Calculated properties

compound, functional, remark, D(E) averaged from about 0.4 eV below to about 0.4 eV above EF [states/eV per atom]
wolframite-type FeWO4, r²SCAN, doubtful, 0.231